Within DFT (LDA), NiRh₂Te₄ in Cm (remark: doubtful: it includes the strain energy of another functional's geometry) is found to have a mixing enthalpy with respect to C2/m Rh₃Te₄ and C2/m Ni₃Te₄ of 0.941 meV/atom.